Calculated properties

Q: What does PBEsol+SOC give for Sc2HfSe4 (Cmmm, No. 65)?
A: The density of states within about 0.2 eV of the Fermi energy is 0.462 states/eV per atom.

Q: What does rev-vdW-DF2 give for Rh3Cu (P4/mmm, No. 123)?
A: The density of states within about 0.2 eV of the Fermi energy is 1.065 states/eV per atom and the average Fermi velocity is 3.743 10⁵ m/s.

Q: What does rVV10 give for Hf4ZnGaN2 (P-6m2, No. 187)?
A: The density of states within about 0.2 eV of the Fermi energy is 0.316 states/eV per atom.

Q: What does MS1 give for Co3N (P6322)?
A: The density of states within about 0.2 eV of the Fermi energy is 0.581 states/eV per atom, the spin polarization near the Fermi level is -15.11 % and the maximum spin magnetic moment on a single atom is 1.133 μ_B.

Task: estimate the r2SCAN result for Cu2HgGeS2Te2 (Fmm2, No. 42).
Answer: density of states within about 0.2 eV of the Fermi energy 0.071 states/eV per atom

Task: estimate the PBEsol+SOC result for CrRu3 (Pm-3m, No. 221).
Answer: density of states within about 0.2 eV of the Fermi energy 1.075 states/eV per atom

Q: What does TM give for CoBiS (Pmn21, No. 31)?
A: The density of states within about 0.2 eV of the Fermi energy is 0.390 states/eV per atom.

Q: What does WC give for CuInSn (F-43m)?
A: The density of states within about 0.2 eV of the Fermi energy is 0.374 states/eV per atom and the average Fermi velocity is 11.57 10⁵ m/s.

Task: estimate the PBEsol result for Hf2VTiN4 (Pmm2, No. 25) (using the Hf2ZrTiN4 cell parameters).
Answer: density of states within about 0.2 eV of the Fermi energy 0.485 states/eV per atom, spin polarization near the Fermi level 17.96 % and maximum spin magnetic moment on a single atom 0.899 μ_B

Q: What does LDA give for In3BP4 (P-4m2) (on the lattice of Ga3BP4)?
A: The density of states within about 0.2 eV of the Fermi energy is 0.087 states/eV per atom.

Task: estimate the TM result for ScTiP2 (R-3m, No. 166).
Answer: density of states within about 0.2 eV of the Fermi energy 0.499 states/eV per atom and average Fermi velocity 4.462 10⁵ m/s

Q: What does OFR2 give for Ti2AgH2 (I4/mmm, No. 139)?
A: The density of states within about 0.2 eV of the Fermi energy is 0.694 states/eV per atom.

Q: What does r2SCAN give for TiV3C4 (Pmm2)?
A: The density of states within about 0.2 eV of the Fermi energy is 0.536 states/eV per atom.

Task: estimate the r2SCAN+SOC result for TiTa2W3 (P-3m1, No. 164).
Answer: density of states within about 0.2 eV of the Fermi energy 1.035 states/eV per atom

Q: What does r2SCAN+SOC give for ScCoPdIn (F-43m, No. 216)?
A: The density of states within about 0.2 eV of the Fermi energy is 0.340 states/eV per atom, the maximum spin magnetic moment on a single atom is 1.548 μ_B and the maximum absolute local orbital moment is 0.056 μ_B.

Q: What does LDA give for CaLa2Ga (P4mm, No. 99)?
A: The density of states within about 0.2 eV of the Fermi energy is 1.154 states/eV per atom and the average Fermi velocity is 2.215 10⁵ m/s.

Q: What does r2SCAN give for ZnPdAu6 (I4/mmm, No. 139) (using the CdPdAu6 cell parameters) (remark: doubtful)?
A: The density of states within about 0.2 eV of the Fermi energy is 0.310 states/eV per atom.

Q: What does HISS give for CoCuAl (I4mm)?
A: The density of states within about 0.2 eV of the Fermi energy is 0.256 states/eV per atom and the average Fermi velocity is 8.156 10⁵ m/s.

Q: What does LDA give for YTiN (P4/nmm, No. 129)?
A: The density of states within about 0.2 eV of the Fermi energy is 0.897 states/eV per atom.

Task: estimate the r2SCAN result for Ga2AlN2As (Imm2).
Answer: density of states within about 0.2 eV of the Fermi energy 0.029 states/eV per atom

Q: What does r2SCAN give for Cd2Zn3Al (R-3m, No. 166) (using the Mg2Zn3Al cell parameters)?
A: The density of states within about 0.2 eV of the Fermi energy is 0.320 states/eV per atom, the direction-averaged ωp is 8.378 eV, the basal-plane Drude plasma energy ħω_p is 8.351 eV, the ħω_p,c is 8.431 eV, the direction-averaged ρλ is 8.243 10⁻¹⁶ Ω m² and the product of resistivity and electron mean free path in the ab plane is 8.275 10⁻¹⁶ Ω m².

Q: What does HSE06 give for In4P3N (R3m, No. 160)?
A: The density of states within about 0.2 eV of the Fermi energy is 0.029 states/eV per atom.

Q: What does r2SCAN+SOC give for Zr2Zn2Ag2InAl (P-4m2, No. 115)?
A: The density of states within about 0.2 eV of the Fermi energy is 0.356 states/eV per atom.

Task: estimate the PBEsol result for Sc2CoIn (P4/mmm, No. 123) (ε_biax = -1.5% in the (100) plane).
Answer: density of states within about 0.2 eV of the Fermi energy 0.533 states/eV per atom, average Fermi velocity 4.090 10⁵ m/s, spin polarization near the Fermi level 2.97 % and maximum spin magnetic moment on a single atom 0.765 μ_B

Q: What does vdW-DF-cx give for BaCu3 (R-3m) (on the lattice of BaPt3)?
A: The density of states within about 0.2 eV of the Fermi energy is 0.459 states/eV per atom.

Q: What does SCAN give for Pd2B (Pnnm, No. 58) (ε_biax = -3.6% in the (100) plane)?
A: The density of states within about 0.2 eV of the Fermi energy is 0.248 states/eV per atom.

Q: What does PBEsol give for SnTiGe2Te2 (P4mm, No. 99) (+2.4% [001] uniaxial strain)?
A: The density of states within about 0.2 eV of the Fermi energy is 0.449 states/eV per atom, the E(ε) − E(0) is 2.573 meV/atom and the axial stress under uniaxial loading (tensile positive) is 1.459 GPa.

Task: estimate the HSE06 result for Ta8Pd (I4/mmm, No. 139).
Answer: density of states within about 0.2 eV of the Fermi energy 0.564 states/eV per atom

Q: What does r2SCAN give for BaSrMg (F-43m, No. 216)?
A: The density of states within about 0.2 eV of the Fermi energy is 1.657 states/eV per atom, the average Fermi velocity is 2.488 10⁵ m/s, the direction-averaged ωp is 2.323 eV and the direction-averaged ρλ is 24.71 10⁻¹⁶ Ω m².

Task: estimate the HISS result for Ag4CuSi (P4/mmm, No. 123).
Answer: density of states within about 0.2 eV of the Fermi energy 0.243 states/eV per atom

Q: What does LDA give for MgCdPt2In2 (P-4m2, No. 115) (ε_biax = +2% in the (001) plane)?
A: The density of states within about 0.2 eV of the Fermi energy is 0.425 states/eV per atom.

Q: What does revTPSS give for AlAgCu2 (P2/m, No. 10) (using the NiAgCu2 cell parameters)?
A: The density of states within about 0.2 eV of the Fermi energy is 0.284 states/eV per atom and the average Fermi velocity is 9.057 10⁵ m/s.